Simulation summary

Crystal, Space group, Case, Method, Valence-band deformation potential [eV]
MgCdSn₂P₄ (magnesium cadmium tin phosphide), I4̄, -, "strained cells' levels (r2SCAN, without spin-orbit coupling)", 1.6
zinc-blende cadmium monosulfide, F4̄3m, "temperature: 900, bands: hse06, carriers: holes, doping: 19", "strained cells' levels (r2SCAN, without spin-orbit coupling)", 1.6
CaGeSe₂, Pm, -, "strained cells' levels (r2SCAN, without spin-orbit coupling)", 3.1
CsTeSe₃, P2₁/c, -, "strained cells' levels (r2SCAN, without spin-orbit coupling)", 1.1
wurtzite-stannite CdCu₂SiSe₄, -, -, "strained cells' levels (r2SCAN, without spin-orbit coupling)", 1.6
CuHg₂AlTe₄ (copper mercury aluminum telluride), I4̄, "temperature: 300, bands: hse06, carriers: holes, doping: 19", "strained cells' levels (r2SCAN, without spin-orbit coupling)", 2.1
chalcopyrite ZnSiP2, I-42d, -, "strained cells' levels (r2SCAN, without spin-orbit coupling)", 1.7
wurtzite-stannite CdCu₂SiS₄, -, -, "strained cells' levels (r2SCAN, without spin-orbit coupling)", 1.2
SnGa₄Sb₂Te, I4̄2m, -, "strained cells' levels (r2SCAN, without spin-orbit coupling)", 1.9
Cd₄SiSe₆, Cc, -, "strained cells' levels (r2SCAN, without spin-orbit coupling)", 1.4
CuBS₂, I4̄2d, -, "strained cells' levels (r2SCAN, without spin-orbit coupling)", 0.8
HgCd₂S₃ (mercury cadmium sulfide), Cmc2₁, "temperature: 300, bands: hse06, carriers: holes, doping: 19", "strained cells' levels (r2SCAN, without spin-orbit coupling)", 2.1
magnesium zirconium trioxide (MgZrO₃), R3c, -, "strained cells' levels (r2SCAN, without spin-orbit coupling)", 2.2
AcAs (actinium arsenide), Fm3̄m, -, "strained cells' levels (r2SCAN, without spin-orbit coupling)", 2.8
BeAg₂GeO₄, I4̄, -, "strained cells' levels (r2SCAN, without spin-orbit coupling)", 2.9
Ba3BiN, P63/mmc, "temperature: 600, bands: hse06, carriers: holes, doping: 19", "strained cells' levels (r2SCAN, without spin-orbit coupling)", 1.5
CaPb3Te4, Cmmm, -, "strained cells' levels (r2SCAN, without spin-orbit coupling)", 2.1
SnSi₂Te₆, C2/c, "temperature: 600, bands: hse06, carriers: holes, doping: 19", "strained cells' levels (r2SCAN, without spin-orbit coupling)", 2.0
Cu2Al2TeS3, C2, -, "strained cells' levels (r2SCAN, without spin-orbit coupling)", 0.8
diarsenic triselenide (As₂Se₃), Pnma, -, "strained cells' levels (r2SCAN, without spin-orbit coupling)", 2.1
MgZn₃Se₄ (magnesium zinc selenide), I4̄2m, -, "strained cells' levels (r2SCAN, without spin-orbit coupling)", 1.3
Cu2MgSiTe4, I-42m, -, "strained cells' levels (r2SCAN, without spin-orbit coupling)", 1.3
ZnMgTeS, R3m, -, "strained cells' levels (r2SCAN, without spin-orbit coupling)", 3.1
ullmannite-type IrBiS, -, -, "strained cells' levels (r2SCAN, without spin-orbit coupling)", 2.2
PdCuSbS₃, P2₁2₁2₁, -, "strained cells' levels (r2SCAN, without spin-orbit coupling)", 2.1
Ga₂SiTe, I4̄2d, -, "strained cells' levels (r2SCAN, without spin-orbit coupling)", 1.8
SrSn3Te4, R-3m, "temperature: 600, bands: hse06, carriers: holes, doping: 19", "strained cells' levels (r2SCAN, without spin-orbit coupling)", 4.0
zinc-blende indium monophosphide, F4̄3m, -, "strained cells' levels (r2SCAN, without spin-orbit coupling)", 1.9
Sr3P4, Fdd2, "temperature: 900, bands: hse06, carriers: holes, doping: 19", "strained cells' levels (r2SCAN, without spin-orbit coupling)", 1.9
CdBe₂Se₃ (cadmium beryllium selenide), Cmc2₁, "temperature: 600, bands: hse06, carriers: holes, doping: 19", "strained cells' levels (r2SCAN, without spin-orbit coupling)", 2.0